First-principles data

compound & symmetry & system & theory & remark & p-projected spin magnetization within the atom's PAW sphere [electrons] \\
\hline
monoclinic zirconium dioxide & - & Si substitutional on Zr, charge +1, spin 1/2, about C1 symmetry, nucleus: O with 3 Zr at 2.07 to 2.18 Å and 1 O at 2.38 Å, 2.38 Å from the atom with the most spin & HSE06 & - & 0.138 \\
alpha-quartz silica & - & Ga substitutional on Si paired with a N substitutional on O, charge 0, spin 1, about C1 symmetry, nucleus: O with 1 Si at 1.59 Å and 1 Ga at 1.77 Å, 2.8 Å from the atom with the most spin & HSE06 & - & 0.039 \\
wurtzite ZnO & P63mc & vacancy of Zn, charge +1, spin 3/2, about C3v symmetry, nucleus: O with 3 Zn at 2.00 to 2.01 Å, with the most spin, mean of 3 alike & HSE06 & - & 0.672 \\
monoclinic hafnia & P2_1/c & Ti substitutional on Hf paired with a vacant O site, charge 0, spin 1, on the O site with 3 Hf at a mean 2.08 Å, about C1 symmetry, nucleus: O with 3 Hf at 2.05 to 2.10 Å, 3.65 Å from the atom with the most spin & HSE06 & - & 0.010 \\
IGZO (InGaZnO4) & P2/m & P substitutional on O, Ga and Zn ordered in rows, charge +2, spin 1/2, on the O site with 2 Ga and 2 Zn at a mean 2.03 Å, about C1 symmetry, nucleus: O with 2 Ga at 1.94 to 1.96 Å and 2 Zn at 1.99 to 2.07 Å, 3.26 Å from the atom with the most spin & HSE06 & this charge is never the stable one & 0.039 \\
α-aluminum oxide & R-3c & C substitutional on Al paired with the H interstitial, charge +1, spin 1/2, about C1 symmetry, nucleus: O with 4 Al at 1.84 to 1.97 Å, 2.55 Å from the atom with the most spin & HSE06 & this charge is never the stable one & 0.012 \\
cubic indium(III) oxide & - & O self-interstitial, charge -1, spin 1/2, about C1 symmetry, nucleus: O with 4 In at 2.15 to 2.43 Å and 1 O at 2.23 Å, part of the defect and with the most spin & HSE06 & this charge is never the stable one & 0.561 \\
beta-silicon nitride & P6_3/m & As substitutional on Si, charge -2, spin 1/2, about C1 symmetry, nucleus: N with 2 Si at 1.64 Å, 2.46 Å from the atom with the most spin & HSE06 & this charge is never the stable one & 0.078 \\
magnesium oxide (MgO) & - & P substitutional on O, charge +1, spin 1, about D3d symmetry, nucleus: O with 6 Mg at 2.10 to 2.16 Å, 2.96 Å from the atom with the most spin, mean of 6 alike & HSE06 & - & 0.063 \\
wurtzite GaN & P63mc & As on N's site next to a vacancy of Ga, charge -2, spin 1/2, about Cs symmetry, nucleus: N with 3 Ga at 1.87 to 1.88 Å, 2.77 Å from the atom with the most spin, mean of 3 alike & HSE06 & - & 0.081 \\
aluminum nitride (AlN) & - & P substitutional on Al, charge -1, spin 1/2, about Cs symmetry, nucleus: N with 3 Al at 1.82 to 1.83 Å, 2.52 Å from the atom with the most spin & HSE06 & this charge is never the stable one & 0.107 \\
monoclinic gallium(III) oxide & - & O self-interstitial, charge +1, spin 1/2, about C1 symmetry, nucleus: O with 3 Ga at 1.84 to 1.94 Å, 2.54 Å from the atom with the most spin & HSE06 & - & 0.024 \\